{"formula": "In₄SbSe₃", "sg": "I4/mmm, #139", "case": "(001)-plane biaxial strain: +1%, cell clamped out of plane", "xc": "DFT (PBEsol)", "density of states N(E) averaged over approximately EF ± 0.2 eV [states/eV per atom]": 0.366, "E_strain [meV per atom]": 2.038, "average in-plane normal stress (+ tensile, − compressive) [GPa]": 1.325}
{"formula": "Sn₃S", "sg": "Pmm2, #25", "case": "+3% (001) biaxial strain", "xc": "LDA+SOC", "remark": "doubtful: the k-mesh, or the interpolation on it, may be too coarse", "density of states N(E) averaged over approximately EF ± 0.2 eV [states/eV per atom]": 0.432, "mean carrier speed at the Fermi energy [10⁵ m/s]": 6.915}
{"formula": "CaCuAs", "sg": "I41md", "xc": "DFT-LDA", "density of states N(E) averaged over approximately EF ± 0.2 eV [states/eV per atom]": 0.298}
{"formula": "TaPtSSe3", "sg": "P3m1", "xc": "r²SCAN+D3(BJ)", "density of states N(E) averaged over approximately EF ± 0.2 eV [states/eV per atom]": 0.362, "shear modulus (VRH average) [GPa]": 24.91, "VRH-averaged elastic modulus E [GPa]": 62.52, "c11 [GPa]": 142.6, "c12 [GPa]": 43.87, "c13 [GPa]": 17.92}